Compound & Case & Functional & Remark & Result \\
\hline
amorphous SiO2 with 4.1 OH per nm² & reaction O-H* + Si(NCO)4 → O-Si(NCO)3* + HNCO, 1.45 nm² cell & r2SCAN+rVV10 & one patch of a glass that a learned potential made; the slab has a lower form & bond distance of the new Si-O bond in the final state 1.62 Å; bond distance of the new H-O bond in the final state 0.96 Å \\
amorphous Si$_3$N$_4$ film surface with NH$_2$ and NH site densities of 4.3 and 4.3 nm⁻², respectively & reaction NH2* + iPrOH → OiPr* + NH3 (iPrOH = isopropanol), 1.16 nm² surface unit cell & r2SCAN+rVV10 & its edge-sharing tetrahedra may be unusually reactive; one patch of a glass that a learned potential made; the slab has a lower form & bond distance of the new Si-O bond in the final state 1.63 Å \\
amorphous Al$_2$O$_3$ with 7.2 OH/nm² & reaction O-H* + SiCl4 → O-SiCl3* + HCl, 1.11 nm² surface unit cell & r2SCAN+rVV10 & one patch of a glass that a learned potential made; other bonds change too; the slab has a lower form & bond distance of the new Si-O bond in the final state 1.56 Å \\
Si(111), with one H on each top Si atom & etch step (*Si)3SiH + H2O2(g) → (*Si)3Si(OH) + H2O(g) (H2O2 replacing H), 1.15 nm² cell & r2SCAN+rVV10 & - & length of the Si–O bond formed in the reaction, in the product geometry 1.66 Å \\
H/Si$_{0.5}$Ge$_{0.5}$(100)-(2×1) at a coverage of one H on each dimer atom & etch step (*GeH)(*Si)2SiH + H2O(g) → (*GeH)(*Si)SiH(OH) + *SiH (H2O breaking the Si-Si back bond), scission of the 2.36 Å bond at the Si center initially coordinated by one H (1.49 Å), two Si (2.35, 2.36 Å) and one Ge (2.46 Å), 1.22 nm² cell & r2SCAN+rVV10 & one random arrangement of the alloy & r(Si–O) (newly formed bond, product) 1.66 Å; r(Si–H) (newly formed bond, product) 1.49 Å \\